Q: What does r2SCAN give for monoclinic La2Fe2CSi2 (space group C2/m, No. 12)?
A: The average distance from the Fe site to its first coordination shell is 1.787 Å.

Q: What does r2SCAN give for Y2FeMoCSi2 (space group Cm)?
A: The average distance from the Fe site to its first coordination shell is 1.801 Å.